When monoclinic Na2Zn7Sn2As8 in Pm is calculated with r2SCAN+rVV10, the computed Eg is 0.07 eV.